{"compound": "Ga4TeS3Se2", "space_group": "Cm", "method": "WC", "remark": "doubtful: the cell and its end members may not have kept one structure", "Ga2S2Se–Ga2Te2Se mixing energy (I41md endmembers as reference) [meV per atom]": 0.500}